Computed values

formula  symmetry  system  method  remark  result
Cd3HgSe2S2  No. 6  -  PW91  doubtful: it includes the strain energy of another functional's geometry  mixing energy relative to Cd3HgSe4 and Cd3HgS4 in the Pm structure 3.902 meV atom⁻¹
Zr4Se4TeS3  -  two-dimensional (2D) nanosheet  DFT-r2SCAN  doubtful: it includes the strain energy of another functional's geometry  mixing enthalpy ΔH_mix with respect to ZrSeTe and ZrSeS in the same 2D structure 1.543 meV atom⁻¹
SrCaMg4  P63mc  (10-10) surface, 5.5 Å film  DFT-PBEsol  -  electronic DOS in a window of about ±0.2 eV centered on the Fermi energy 0.823 states/eV per atom
B2AsSb (11-20)  No. 156  3.6 Å slab  HSEsol  -  calculated band gap 1.66 eV
α-tungsten disilicide (001)  -  3.9 Å slab  DFT-r2SCAN  doubtful: it includes the strain energy of another functional's geometry  surface energy σ 2.55 J/m^2
Hf2TiS3Se3  No. 8  -  HSEsol  -  calculated band gap 0.86 eV
WSeTe  -  neutral Se-site vacancy in a sheet, periodic cell with 36 atoms  DFT-PBE  doubtful  electron affinity χ 4.13 eV
Ru2Cu3Al5 (110)  No. 12  15.9 Å slab  DFT-r2SCAN  -  electronic DOS in a window of about ±0.2 eV centered on the Fermi energy 0.378 states/eV per atom